| Formula | Symmetry | System | Functional | Remark | Result | experiment |
|---|---|---|---|---|---|---|
| AgCu3Al6 | P3m1 | Hg substituting for Al (site 2 of 6), 1 in 18 | PBEsol | - | substitution energy E<sub>sub</sub> 0.20 eV | - |
| ScOF | Fddd | Ti substituting for Sc, 1 in 8 | vdW-DF-C09 | - | calculated largest energy gap near the Fermi level 4.020 eV; calculated E<sub>gap</sub> (HOMO-LUMO) 0.100 eV | - |
| Si | C2/m | (010) surface, 7.7 Å film, hydrogen-capped | HSE06 | - | distance between the slab's top and bottom atomic planes, not counting H 5.881 angstrom; minimum interatomic distance excluding H atoms 2.326 angstrom | - |
| Na2HgSe2 | I4/mmm | - | LDA | doubtful: it includes the strain energy of another functional's geometry | formation energy from the elements -0.67 eV atom⁻¹ | - |
| Li4CuCl5 | R3m | neutral Cl vacancy (site 4 of 5), 40-atom cell, from the pure elements | HSE06 | doubtful: it includes the strain energy of another functional's geometry | defect formation enthalpy ΔH<sub>f</sub> 4.84 eV | - |
| Ti8Ir2Ga | C2/m | - | LDA | - | N(E) within ~0.4 eV of E<sub>F</sub> 1.140 states/eV per atom | - |
| rhombohedral GeAs<sub>2</sub>Te<sub>4</sub> | #166 | Fe<sub>Ge</sub>, Fe doping level: 25% | LDA+U | - | net spin magnetic moment per cell 4 Bohr magnetons; highest spin magnetic moment among all atomic sites 3.393 Bohr magnetons | - |
| orthorhombic TiSi<sub>4</sub>C<sub>5</sub> | #44 | Ge<sub>C</sub> (next to 4 Si), 1-in-25 replacement | HSE06 | doubtful: the cell isn't fully relaxed | calculated largest energy gap near the Fermi level 1.419 eV; calculated E<sub>gap</sub> (HOMO-LUMO) 1.419 eV | - |
| hexagonal Nb<sub>4</sub>B<sub>2</sub>SnGe(11-20) | #187 | film 8.2 angstroms in thickness | HISS | - | calculated band gap 0.00 eV | - |
| tetragonal Ag<sub>4</sub>Al | #87 | - | PBEsol | - | softest optical mode frequency at q = 0 (negative if unstable) 81.23 cm⁻¹ | - |
| orthorhombic K<sub>3</sub>NbSe<sub>2</sub>Te<sub>2</sub>(110) | #42 | film 12.1 angstroms in thickness | HISS | - | calculated E<sub>g</sub>^dir 2.420 eV | - |
| FeMoO4Cl | P4/nmm | freestanding sheet, layer number N = 1 | TASK | not the ground state | EA 6.38 eV | - |
| monoclinic HfZr<sub>5</sub>N<sub>5</sub>(100) | #12 | film 14.5 angstroms in thickness | BEEF-vdW | - | N(E) within ~0.2 eV of E<sub>F</sub> 0.474 states/eV per atom | - |
| monoclinic CdIn<sub>2</sub>S<sub>2</sub>Se<sub>2</sub> | #5 | v<sub>Cd</sub> (q = 0), supercell size: 35 atoms | r²SCANh | - | calculated largest energy gap near the Fermi level 1.202 eV; calculated E<sub>gap</sub> (HOMO-LUMO) 0.574 eV; net spin magnetic moment per cell 2 Bohr magnetons; highest spin magnetic moment among all atomic sites 0.436 Bohr magnetons | undoped CdIn2S2Se2 (phase not stated): band gap 1.95 eV (298 K) |
| K2ZrTaO6 | Fm-3m | neutral K vacancy, 30-atom cell | r2SCAN | - | N(E) within ~0.4 eV of E<sub>F</sub> 0.562 states/eV per atom | - |
| tetragonal Y<sub>4</sub>Cu<sub>4</sub>O<sub>4</sub>Se<sub>3</sub>S | #107 | - | r²SCAN+rVV10 | - | electron band mass 0.29 m0 | - |